Calculations on the recoil ejection of MoF from the surface of initially clean Mo(110) surface with F at a coverage of 7.2 × 10¹⁴ cm⁻² (kick along the outward normal to the group MoF as a whole with ligands that it shared with its neighbours, which has 10 Mo-Mo, 1 Mo-F and 2 F-Mo bonds to the surface and whose Mo lies 1.40 Å below the highest atom, 0.84 nm² cell at 0 K, one trajectory after a recoil of 9.206 eV) with r2SCAN molecular dynamics yield a magnetic moment summed over the atomic spheres of the MoF at 158.82 fs of 3.87 μ_B, a magnetic moment summed over the atomic spheres of the MoF at 211.13 fs of 3.98 μ_B and a magnetic moment summed over the atomic spheres of the MoF at 279.78 fs of 3.94 μ_B.